Computed values

At the r2SCAN meta-GGA level, Li10Ir4Ga5 (space group R-3m) shows a calculated band gap of 0.00 eV.
At the HSE06 hybrid DFT level, FrRaBiThO6 (space group P42/mmc) shows a calculated band gap of 2.71 eV.
According to HSE06 hybrid DFT, cubic Br$_6$CuRhTl$_2$ (space group Fm$\bar{3}$m) has a calculated band gap of 1.03 eV.
According to HSE06 hybrid DFT, tetragonal FeLiO$_2$ (space group I$\bar{4}$2d) has a calculated band gap of 4.65 eV.
At the HSE06 hybrid DFT level, orthorhombic F$_2$O$_2$PbRb$_2$ (space group Pbam) shows a calculated band gap of 2.58 eV.
According to r²SCAN+rVV10, hexagonal AlSe (space group P6$_3$/mmc) (spin polarisation off) has a calculated band gap of 1.43 eV.
According to HSE06 hybrid DFT, tetragonal Ba$_2$O$_4$V (space group I4/mmm) has a calculated band gap of 2.70 eV.
At the HSEsol level, tetragonal AlNaS$_2$ (space group I$\bar{4}$2d) shows a calculated band gap of 4.72 eV.
According to HSE06 hybrid DFT, monoclinic AlGaLa$_2$O$_6$ (space group P2$_1$/c) has a calculated band gap of 5.55 eV.
At the r²SCANh level, rocksalt OZn (space group Fm$\bar{3}$m) shows a calculated band gap of 2.54 eV. Measurements on OZn (P63mc) find a band gap of 3.37 eV (300 K).
According to HSE06 hybrid DFT, orthorhombic Ge$_2$Li$_2$O$_5$ (space group Ccc2) has a calculated band gap of 5.36 eV.
According to HSE06 hybrid DFT, trigonal As$_2$Cs$_2$S$_6$Sn (space group P$\bar{3}$m1) has a calculated band gap of 1.21 eV.
According to r2SCAN meta-GGA, trigonal Fe$_2$Li$_8$Pd$_9$ (space group P$\bar{3}$m1) has a calculated band gap of 0.00 eV.
At the r²SCANh level, tetragonal AgS$_2$Y (space group I4$_1$md) shows a calculated band gap of 1.92 eV.
According to HSE06 hybrid DFT, rhombohedral Br$_3$KSn (space group R3c) has a calculated band gap of 2.70 eV.
At the HSE06 hybrid DFT level, monoclinic Al$_2$Cu$_2$MgTe$_5$ (space group Cm) shows a calculated band gap of 1.90 eV.